Calculated properties

According to transition-state theory on HSE06-D3(BJ)//r2SCAN+rVV10, (cyclopentadienyl)tris(dimethylamido)hafnium adsorbed on a full inhibitor layer of iodoethane (bound by EtI → C2H5* + I*; 1.7 per nm²), less one molecule per cell, on amorphous HfO2 with 6.7 OH per nm² (1.19 nm² cell) (remark: not checked against measurements; one patch of a glass that a learned potential made; with estimated vibrations) has an Arrhenius activation energy of molecular desorption at 250 °C of 1.51 eV, a log10 of the molecular desorption rate constant in s⁻¹ at 150 °C of 1.1, a log10 of the molecular desorption rate constant in s⁻¹ at 250 °C of 4.6 and a log10 of the molecular desorption rate constant in s⁻¹ at 350 °C of 6.9.
According to transition-state theory on optB88-vdW//r2SCAN+rVV10, Mo(C6H6)2 adsorbed on a-Al2O3 with an OH site density of 7.2 sites/nm² (supercell area of 1.11 nm²) (remark: not checked against measurements; a structure isn't fully relaxed; one patch of a glass that a learned potential made; the slab has a lower form) has an Arrhenius activation energy of molecular desorption at 250 °C of 0.92 eV, a log10 of the molecular desorption rate constant in s⁻¹ at 150 °C of 5.5, a log10 of the molecular desorption rate constant in s⁻¹ at 250 °C of 7.6, a log10 of the molecular desorption rate constant in s⁻¹ at 350 °C of 9.0 and a log10 of the molecular desorption rate constant in s⁻¹ at 450 °C of 10.0.